{"compound": "Ba2LuTaO6", "space_group": "I4/m", "system": "neutral O vacancy, O-rich", "method": "DFT (r2SCAN)", "E_form [eV]": 6.93}
{"compound": "lithium zirconium iridium telluride (Li3Zr2Ir4Te12)", "space_group": "P2/m", "method": "r2SCAN+D4", "compression modulus [GPa]": 45}
{"compound": "NiSn(OH)6", "space_group": "P21", "method": "r2SCAN+U", "volume [Å3/atom]": 8.0}
{"compound": "cobalt platinum boride (Co2Pt6B)", "space_group": "Fm-3m", "system": "(111) facet", "method": "DFT (r2SCAN)", "surface energy per unit area [J/m^2]": 1.70}
{"compound": "gadolinium iodide (GdI3)", "space_group": "R-3", "method": "r2SCAN+rVV10", "largest atomic magnetic moment [Bohr magnetons]": 7.01, "volume magnetization μ0M [T]": 0.00, "E(lowest non-FM order) − E(FM) [meV per magnetic atom]": -1}
{"compound": "yttrium zirconium nitride (Y4Zr3N8)", "space_group": "P4132", "method": "hybrid DFT (HSE06)", "calculated min. direct gap [eV]": 1.84, "theoretical density [g/cc]": 5.80, "formation energy ΔEcp relative to the most competing phases [meV per atom]": 43}
{"compound": "cobalt gallium antimonide (Co2GaSb)", "space_group": "C2/m", "method": "DFT (r2SCAN)", "total magnetic moment per atom [μB per atom]": 0.00}
{"compound": "TaNb3Fe4Ru4Al4", "space_group": "P-43m", "system": "temperature: 300, doping: 20", "method": "scattering in proportion to the density of states in r2SCAN with spin-orbit coupling", "Seebeck coefficient at 300 K and an electron concentration of 10²⁰ cm⁻³ with a scattering rate proportional to the density of states [uV/K]": -22, "Seebeck coefficient at 300 K and a hole concentration of 10²⁰ cm⁻³ (scattering rate proportional to the DOS) [uV/K]": 83}
{"compound": "manganese titanium oxide (MnTi3O6)", "space_group": "I41/amd", "method": "DFT (r2SCAN)", "shear modulus [GPa]": 54, "modulus of elasticity [GPa]": 145}
{"compound": "barium lanthanum silver telluride (BaLaAgTe3)", "space_group": "Cmcm", "method": "r2SCAN+rVV10, harmonic", "lowest zone-center optical phonon frequency from r2SCAN (imaginary modes shown as negative) [cm⁻¹]": 30, "r2SCAN frequency of the highest-lying Γ phonon before the LO-TO correction [cm⁻¹]": 144, "minimum r2SCAN phonon frequency at cell-doubling zone-boundary points (negative if imaginary) [cm⁻¹]": -4, "phonon cutoff frequency from r2SCAN [cm⁻¹]": 163}
{"compound": "iron palladium boride (Fe2Pd6B)", "space_group": "Fm-3m", "method": "DFT (r2SCAN)", "largest atomic magnetic moment [Bohr magnetons]": 3.59, "volume magnetization μ0M [T]": 0.00, "absolute spin polarisation at the Fermi level [%]": 0.00, "E(lowest non-FM order) − E(FM) [meV per magnetic atom]": -94}
{"compound": "scandium magnesium hafnium arsenide (Sc2MgHfAs4)", "space_group": "I4/mmm", "method": "DFT (r2SCAN)", "theoretical density [g/cc]": 6.00, "formation energy ΔEcp relative to the most competing phases [meV per atom]": 20, "crystal binding energy relative to isolated atoms [eV/atom]": 4.70, "N(EF) [per eV per atom]": 0.11}